{"compound": "bare W(110)", "system": "one impact of a neutral 75 eV Ar atom, incident along the normal, on a line that passes 0.87 Å from W at the top and 0.84 Å from W 2.1 Å below the top, slab at 0 K, at the moment of the greatest force on the projectile", "method": "PBEsol on r2SCAN geometries", "remark": "not checked against measurements; one trajectory, not a mean", "potential energy U, with U = 0 for the slab at rest and the projectile infinitely far away [eV]": 38.62}
{"compound": "Si0.5Ge0.5(100)-(2×1), with one H on each dimer atom", "system": "one impact of a neutral 25 eV Ar atom, incident along the normal, on a line that passes 0.67 Å from H 1.4 Å above the top and 1.18 Å from Ge at the top, slab at 0 K, at the moment of the greatest force on the projectile", "method": "PBEsol on r2SCAN geometries", "remark": "not checked against measurements; one trajectory, not a mean", "potential energy U, with U = 0 for the slab at rest and the projectile infinitely far away [eV]": 8.73}